harmonic transition-state theory on r2SCAN+rVV10//rev-vdW-DF2 gives the dissociation of adsorbed HBr into adsorbed Br and H on the Al-terminated (110) surface of D0₂₃-type ZrAl3 (remark: the same calculation in rev-vdW-DF2 missed its lab check on barriers) a log10 of the forward rate coefficient in s⁻¹ at 200 °C of 12.3, a log10 of the forward rate coefficient in s⁻¹ at 300 °C of 12.3, a log10 of the forward rate coefficient in s⁻¹ at 400 °C of 12.4, a common logarithm of the rate constant of the back reaction in s⁻¹ per site, at 300 °C and unit coverages of -4.8 and a log10 of the reactive sticking coefficient at 300 °C of -0.1.

harmonic transition-state theory on r2SCAN+rVV10//rev-vdW-DF2 predicts that the reaction IrCp(CO)2* → Ir(CO)2* + (Cp)* on Ir(111) precovered with 1.9 (Cp) per nm² (supercell area of 1.61 nm²) (remark: the same calculation in rev-vdW-DF2 missed its lab check on clean surfaces' barriers; an adsorbate's ring lies on the surface, and has nearly left its metal; the layer has a lower arrangement that the search missed; may be too fast, as any rise to the separated fragments isn't counted) has a log10 of the forward rate coefficient in s⁻¹ at 200 °C of 7.0, a log10 of the forward rate coefficient in s⁻¹ at 300 °C of 8.2 and a log10 of the forward rate coefficient in s⁻¹ at 400 °C of 9.1.